Ta2I (C2/m) by GGA-PBEsol -> average DOS within approximately ±0.2 eV of the Fermi level 0.896 states/eV per atom, ⟨vF⟩ 3.687 10⁵ m/s, Voigt–Reuss–Hill shear modulus 58.30 GPa, polycrystalline Young's modulus (Hill) 149.4 GPa, polycrystalline Poisson's ratio ν (Hill average) 0.281, longitudinal acoustic velocity (polycrystalline average) 3.800 km s⁻¹
bcc Ti by GGA-PBE -> average DOS within approximately ±0.2 eV of the Fermi level 2.010 states/eV per atom, ⟨vF⟩ 3.234 10⁵ m/s
CsCl-type RuTi by GGA-PBE -> average DOS within approximately ±0.2 eV of the Fermi level 0.255 states/eV per atom, ⟨vF⟩ 7.031 10⁵ m/s
ordered Zr0.25Hf0.75Si (Pmm2) by vdW-DF2 -> average DOS within approximately ±0.2 eV of the Fermi level 0.427 states/eV per atom
PtCuAl (Fmmm) by DFT-LDA (remark: doubtful) -> average DOS within approximately ±0.2 eV of the Fermi level 0.290 states/eV per atom
VNbCN (R3m), -2.4% (0001) biaxial strain by WC -> average DOS within approximately ±0.2 eV of the Fermi level 0.422 states/eV per atom, ⟨vF⟩ 4.755 10⁵ m/s
NbWS2Te2 (P3m1), +1% uniaxial strain along [1-100] by r2SCAN meta-GGA -> average DOS within approximately ±0.2 eV of the Fermi level 0.608 states/eV per atom
CoNi2Cu4 (Imm2), +2.25% uniaxial strain parallel to [010] by GGA-PBE -> average DOS within approximately ±0.2 eV of the Fermi level 1.030 states/eV per atom, spin polarization P close to the Fermi level -58.84 %, largest on-site spin moment 1.634 μ_B, strain energy per atom 1.971 meV atom⁻¹, tension-positive uniaxial stress 2.580 GPa